DFT-HSE06 gives a (11-20)-oriented surface of ScSnO2 [R-3m] (6.4 Å slab) an ionization potential of 3.9 eV.
PET-OMat-S (machine-learned potential) predicts that ordered VSe0.25S0.75 [Pm] has a formation energy per atom of -0.8 eV/atom.
DFT-PBEsol gives a (110)-oriented surface of CoNi5 [P4/mmm] (5.2 Å slab) a surface energy γ of 2.8 J/m².
DFT-HSE06 predicts that the (11-20) surface of FePd3 [R-3m] (8.2 Å film) (remark: doubtful: the cells may be in different spin or electronic states, so their differences needn't come from the stated change) has an electron work function of 4.5 eV.
HSEsol predicts that Sc2CuSi3 [Fmmm] has a density of states within about 0.4 eV of the Fermi energy of 0.260 states/eV per atom.
DFT-r2SCAN gives S substituting for Se in cubic Na3PSe4 [I-43m] (1 in 16) an a-axis length of 7.294 Å, an average distance from the impurity site to its closest neighbour of 2.046 Å and a change in cell volume per atom of -0.638 %.
SCAN gives a 2D form of HfSnS4 [P2_1/m] (2-layer) a conduction band minimum below the vacuum level of 5.3 eV.
DFT-PBEsol gives a (100)-oriented surface of Pb3CdS4 [Imm2] (8.1 Å slab) a conduction band minimum below the vacuum level of 3.4 eV.